First-principles data

DFT-LDA gives C₃NTi₄ (Pm3̄m, cubic) a Poisson's ratio (Hill average) of 0.203, a longitudinal speed of sound in a polycrystal of 10.52 km/s, a transverse speed of sound in a polycrystal of 6.421 km/s and an elastic Debye temperature of 996.2 K.
r2SCAN+SOC predicts that CCl₂La₂ (P3̄m1, trigonal) has a hole mass (harmonic mean over directions) of 2.117 m_e.
GGA-PBEsol predicts that As₂B₃Bi (P3m1, trigonal) has a density of 6.884 g/cm³, a mean distance to the nearest neighbour of 2.100 Å, a lattice constant a of 3.538 Å, a lattice constant c of 8.705 Å and a mean distance from the Bi site to its 4 nearest neighbours of 2.274 Å.
r²SCAN predicts that the titanium tantalum niobium carbide Ti₂TaNbC₄ (Pmm2, orthorhombic) has an electron-phonon coupling constant λ of 0.569 and an electrons' mean free path at 300 K of 5.612 nm.
vdW-DF-cx gives Br₂CdFTl (P2₁/m, monoclinic) (remark: doubtful) a hole mass (harmonic mean over directions) of 1.418 m_e.
TM predicts that OSb₂Sr₄ (I4mm, tetragonal) (under biaxial strain of -1.2% in the (001) plane) has a volume of 29.8 Å³ per atom.
MACE-MPA-0 (machine-learned potential) gives Br₆Na₂PTl (R3̄, rhombohedral) a volume of 34.7 Å³ per atom.
HSE predicts that the cobalt silver telluride CoAgTe₄ (P2/m, monoclinic) (under an applied pressure of 0.5 GPa) has a theoretical band gap of 0.00 eV.
r2SCAN+SOC gives the Ti-Pd-Sn compound Ti₆PdSn₂ (P6̄2m, hexagonal) a volume of 18.0 Å³ per atom.
r²SCAN predicts that LaRu2GeAs (I4mm) has a phonon-limited resistivity at 300 K of 27.3 μΩ cm.
r²SCAN predicts that K3GaP2O8 (C2/m) has a formation energy of -2.40 eV per atom.
GGA-PBEsol predicts that AsBrMgSe₂ (C2/m, monoclinic) has an elastic Debye temperature of 232.1 K.
GGA-PBEsol gives the Sr-Ca-Ga compound SrCa₂Ga (P4mm, tetragonal) a volume of 34.1 Å³ per atom.
rVV10 gives HfS₂SnTe₂ (P3m1, trigonal) an elastic constant C33 of 40.94 GPa, an elastic constant C44 of 8.97 GPa and a Poisson's ratio (Hill average) of 0.288.
LDA (VWN) predicts that Hf2V2C3N (Pmmm) (on the lattice of Hf2Ta2C3N) has a density of states within about 0.2 eV of the Fermi level of 0.423 states/eV per atom.
HSE06+BSE predicts that the lithium indium gallium telluride Li₂InGaTe₄ (I4̄, tetragonal) (under an applied pressure of 8 GPa) has a refractive index at 589 nm with excitons of 3.089.
DFT-LDA gives ZrGeO4 (Cmmm) a bulk modulus of 234 GPa. Measurements on ZrGeO4 (I41/a) find a bulk modulus of 238 GPa.
BLYP predicts that the Mg-Sc-Au-Zn compound Mg₃Sc₂Au₂Zn (P4̄m2, tetragonal) (remark: doubtful: it includes the strain energy of another functional's geometry) has a formation energy of -0.53 eV per atom.
HSE gives AsBN₄Si (R3, rhombohedral) (remark: doubtful: two programs disagree under PBEsol) a theoretical band gap of 5.42 eV.
r²SCAN gives Ba2Sr2P2O (I4/mmm) an electron effective mass of 0.27 electron masses.
PET-OMat-S (machine-learned potential) predicts that the Ca-Zn-La-Ag compound CaZnLaAg (P4mm, tetragonal) has an elastic constant C44 of 22.82 GPa, a Poisson's ratio (Hill average) of 0.273, a longitudinal speed of sound in a polycrystal of 3.383 km/s, a transverse speed of sound in a polycrystal of 1.891 km/s and an elastic Debye temperature of 210.0 K.
HSE06+D3(BJ) predicts that STeW (R3m, rhombohedral) has a theoretical smallest direct gap of 1.986 eV.
BLYP predicts that Al₅BiP₃Sb (R3m, rhombohedral) has a volume of 25.9 Å³ per atom.
GGA-PBEsol predicts that NbP (Pnma) (on the lattice of WP) has a density of states within about 0.2 eV of the Fermi level of 0.326 states/eV per atom.